Calculated properties

CF2O adsorbed on Mo(110); detailed balance with unit sticking on RPBE//rev-vdW-DF2 (remark: the same calculation in rev-vdW-DF2 missed its lab check on binding energies; some starts fell apart, so it may be short-lived); log10 of the desorption rate constant in s⁻¹ (200 °C): 11.6; log10 of the desorption rate constant in s⁻¹ (300 °C): 12.4; log10 of the desorption rate constant in s⁻¹ (400 °C): 13.0